Simulation summary

formula, space group, system, theory, remark, energy of substitution [eV]
K3ReH6, Fm-3m, "Rb substitutional on K (6-fold site), 1 of 12 replaced", MACE-MPA-0 (machine-learned potential), -, 0.26
tetragonal ScGeO, P4/nmm, "N at the O position (N_O), 1 in every 8 substituted", DFT (LDA), doubtful: it includes the strain energy of another functional's geometry, 3.58
orthorhombic HfAg2Cs2Se4, C222, "Sc at the Hf position (Sc_Hf), 1 in every 4 substituted", DFT-r2SCAN, -, 0.67
Ruddlesden–Popper Ti2Sr3O7, -, "Au at the Ti position (Au_Ti), 1 in every 8 substituted", r2SCAN+D3(BJ), doubtful: it includes the strain energy of another functional's geometry, 11.51
hexagonal ZnTi4GeC2, P-6m2, "F at the C position (F_C), 1 in every 8 substituted", r2SCAN+SOC, doubtful: it includes the strain energy of another functional's geometry, -1.14
hexagonal AlLaGe, P63/mmc, "In at the Al position (In_Al), 1 in every 12 substituted", DFT-HSE06, doubtful: it includes the strain energy of another functional's geometry, 0.45
Hf2CoGe2, Cmmm, "Ir substituting for Co, 1 in 6", DFT-HSE06, doubtful: it includes the strain energy of another functional's geometry, -1.85
PdIn, Pm-3m, "Al substituting for Pd, 1 in 16", DFT-r2SCAN, doubtful, 1.90
trigonal MoZr2HfN4, P3m1, "Ti at the Hf position (Ti_Hf), 1 in every 4 substituted", DFT-HSE06, doubtful: it includes the strain energy of another functional's geometry, -0.10
Mn2CoGe, F-43m, "Rh substituting for Co, 1 in 8", DFT-r2SCAN, "doubtful: the cells may be in different spin or electronic states, so their differences needn't come from the stated change", -1.71
rhombohedral V3BaO8, R-3, "N at the O position (N_O) (3-fold site), 1 in every 24 substituted", DFT-r2SCAN, -, 3.49
tetragonal MoTaN, P4/nmm, "Sn at the Ta position (Sn_Ta), 1 in every 8 substituted", r2SCAN+rVV10, -, 4.60
tetragonal La4Sr, I4/mmm, "Y at the Sr position (Y_Sr), 1 in every 5 substituted", DFT-HSE06, -, 0.15
hexagonal PdTiGe, P-62m, "Sb at the Pd position (Sb_Pd), 1 in every 9 substituted", DFT-r2SCAN, -, 2.83
WMoO4, C2/m, "Sb substituting for Mo, 1 in 6", r2SCAN+SOC, doubtful: it includes the strain energy of another functional's geometry, 4.35
BaCu3S3, R-3, "I substituting for S, 1 in 12", DFT-r2SCAN, -, 0.05
cubic Ti2Gd2O7, Fd-3m, "vanadium at the Ti position, 1 in every 8 substituted", DFT-HSE06, doubtful: it includes the strain energy of another functional's geometry, 1.96
monoclinic SnHgAg2SSe3, Cm, "In at the Hg position (In_Hg), 1 in every 4 substituted", r2SCAN+D3(BJ)-ATM, -, -0.55
rhombohedral Mn3ZnO7, R-3, "Ag at the Zn position (Ag_Zn), 1 in every 4 substituted", vdW-DF-cx, not the ground state; doubtful: it includes the strain energy of another functional's geometry, 3.48
triclinic Cu2C3S3, P-1, "Ge at the C position (Ge_C) (site 3 of 3), 1 in every 12 substituted", DFT-r2SCAN, -, 2.34
Ag2HgSe2, P-1, "Au substituting for Ag, 1 in 14", PET-OMAD-S (machine-learned potential), -, 0.02
trigonal Ti2CN, P3m1, "Sn at the Ti position (Sn_Ti) (site 1 of 6), 1 in every 24 substituted", DFT-PBEsol, -, 6.50
orthorhombic Pb3Sr5F, Fmmm, "As at the Pb position (As_Pb) (9-fold site), 1 in every 12 substituted", DFT-HSE06, -, -1.43
hexagonal ordered W0.75Mo0.25Se2, P-6m2, "S at the Se position (S_Se) (site 4 of 4), 1 in every 24 substituted", rev-vdW-DF2, -, -0.61